Formula, Symmetry, Functional, Calculated band gap [eV]
monoclinic Ta5Os4, #12, GGA-PBE, 0.00
ZrVCoAl, F-43m, GGA-PBE, 0.25
monoclinic Ba2LaTaO6, #14, HSE, 5.11
rhombohedral Rb3Au3P2, #166, GGA-PBE, 1.21
orthorhombic Rb2TeSe2, #36, r2SCAN+rVV10, 1.03
rhombohedral ordered NiGa0.75Al0.25, #146, GGA-PBE, 0.00
orthorhombic K2PtO2, #71, HSE, 2.74
monoclinic Na5Fe3O8, #10, r2SCAN+U, 0.00
AgScTe2, I-42d, HSE, 2.18
dolomite-type BaTi(BO3)2, R-3, r2SCANh, 3.89
tetragonal Ca2Cu2In, #127, r²SCAN, 0.00
BaMnF4, Cmc21, r2SCAN+rVV10, 3.35
Be2HCl3, P-31m, HSE, 7.15
monoclinic Zn2(Se2)2·11H2O, #4, r2SCAN+rVV10, 1.77
K3Fe3Cl13, P2, r2SCAN+rVV10, 1.38
tetragonal K2MgSnS4, #82, HSE, 3.59